With r²SCAN, we obtain for ScCo3Ga2 [P6/mmm] a mean Bader charge (Sc) of 1.60 e, a mean Bader charge (Co) of -0.45 e and a mean Bader charge (Ga) of -0.12 e.

With r2SCAN+rVV10, we obtain for Ba2AsSe5 [Cm] a mean Bader charge (Ba) of 1.47 e, a mean Bader charge (As) of 0.41 e and a mean Bader charge (Se) of -0.67 e.

With r2SCAN + spin-orbit coupling, we obtain for K2AgAl3F12 [R-3m] a valence spin splitting of 0.00 meV, a valence spin splitting coefficient α of 0.00 eV Å, a conduction spin splitting of 0.00 meV and a conduction spin splitting coefficient α of 0.00 eV Å.

With HSE06, we obtain for FrCdCl3 [Pm-3m] a calculated band gap of 3.15 eV.

Calculations on La8Fe2Co [P-1] with r²SCAN yield an energy of formation of 0.14 eV per atom.

Calculations on Ba8Ag2Zn [C2/m] with r²SCAN yield a site moments (Ag) of 0.04 μB and a site moments (Zn) of -0.21 μB.

With HSE06, we obtain for RbMnW2O8 [C2/m] a sizes of the largest moments within atomic spheres (Mn) of 3.30 μB.

With r²SCAN, we obtain for Nb2Ni3Pt4 [C2/m] an interband ε2 (3 eV) of 29 and an interband ε2 (5 eV) of 8.3.